DFT results

Crystal; System; Functional; Remark; Shortest nonbonded Cl···F distance between adsorbate Cl and surface F [Å]; Largest change in Cl–F bond distance upon adsorption [Å]
ClF3 adsorbed on fluorinated rutile TiO2(110), with 5.2 terminal F and 5.2 bridging F per nm²; coverage 0.87 per nm², intact; r²SCAN+rVV10; the surface is metastable, as it has a lower form; 2.63; 0.029